Simulation summary

AlH(N(CH3)2)/RuAl(110) (Al/Ru termination) | rev-vdW-DF2 | nearest surface Ru distance from adsorbate Al 2.43 Å | shortest Al-Al bond length at the adsorbate/surface interface 2.86 Å | nearest surface Ru distance from adsorbate H 1.68 Å | adsorbate Al–N bond length 1.78 Å | adsorbate C–N bond length 1.45 Å | adsorbate Al–H bond length 1.97 Å